Computed values

With r2SCAN meta-GGA, we obtain for MgPt₇Sb₂P₂ (space group I4/mmm) a Bader partial charge averaged over Mg sites of 1.67 e, a Bader partial charge averaged over Pt sites of -0.52 e, a Bader partial charge averaged over Sb sites of 0.68 e and a Bader partial charge averaged over P sites of 0.31 e.

With r2SCAN meta-GGA, we obtain for Hf4ZrC4 (space group I4/m) a bare plasma frequency ω_pl of 3.40 eV, a √⟨v_F²⟩ of 5.44 ×10⁵ m/s, a ρ·λ of 24.0 ×10⁻¹⁶ Ω m², a min. plasma freq. of 3.29 eV, a ħω_p (max) of 3.46 eV and a ρλ product along the best axis of 23.6 ×10⁻¹⁶ Ω m².

With r2SCAN+U, we obtain for BaMnF₅ (space group P2₁2₁2₁) an EFG V_zz (Ba) of 2.60 ×10²¹ V/m², a Ba quadrupolar asymmetry parameter η_Q of 0.77, a size of the Ba NMR quadrupolar coupling C_Q of 14.9 MHz, a highest Ba NQR frequency of 8.13 MHz, an EFG V_zz (Mn) of -5.61 ×10²¹ V/m² and a Mn quadrupolar asymmetry parameter η_Q of 0.29.

Calculations on RbCdInF₆ (space group Imma) with HSE06 hybrid DFT yield a calculated lowest direct bandgap of 5.37 eV and a calculated energy gap including spin-orbit interaction of 5.36 eV.

With r2SCAN meta-GGA, we obtain for ScNbB₃ (space group Cmcm) a second-order elastic constant C44 of 216 GPa, a second-order elastic constant C55 of 236 GPa and a second-order elastic constant C66 of 210 GPa.

With r2SCAN meta-GGA, we obtain for Rb₂HfW₃O₁₂ (space group R-3m) an EFG V_zz (Rb) of -0.076 ×10²¹ V/m², a Rb quadrupolar asymmetry parameter η_Q of 0.00, a size of the Rb NMR quadrupolar coupling C_Q of 0.244 MHz, a highest Rb NQR frequency of 0.122 MHz, an EFG V_zz (Hf) of -3.59 ×10²¹ V/m² and a Hf quadrupolar asymmetry parameter η_Q of 0.00.

Calculations on NiGa2VO6 (space group C2/c) with r2SCAN+U yield an electron occupation of the 3d subshell per vanadium atom of 2.9, a normalized first moment of the occupied V 3d projected density of states about the VBM of -3.15 eV, an electron occupation of the 2p subshell per oxygen atom of 5.0 and a normalized first moment of the occupied O 2p projected density of states about the VBM of -3.44 eV.

With r2SCAN meta-GGA, we obtain for K₄P₄O₁₂·2H₂O (space group P-1) a H–O nearest-neighbor distance of 0.98 Å, a P–O nearest-neighbor distance of 1.48 Å and a K–O nearest-neighbor distance of 2.67 Å.